Simulation summary

tetragonal Ag1 Au1 Zr2(100) surface (space group I4/mmm), 10.6 Å thick | HISS (remark: doubtful: it includes the strain energy of another functional's geometry) | surface energy σ: 1.52 J m⁻²
Hf4C2AsTe (space group P-6m2), (11-20) surface, 8.6 Å film | rev-vdW-DF2 (remark: doubtful: it includes the strain energy of another functional's geometry) | surface energy σ: 2.07 J m⁻²
Si3C2Ge (space group Cm), (010) surface, 6.2 Å film | PET-MAD-S 1.6 (machine-learned potential) | surface energy σ: 1.52 J m⁻²
monoclinic Al2 Au4 Sr3(010) surface (space group C2/m), 9.1 Å thick | HISS (remark: doubtful: it includes the strain energy of another functional's geometry) | surface energy σ: 0.84 J m⁻²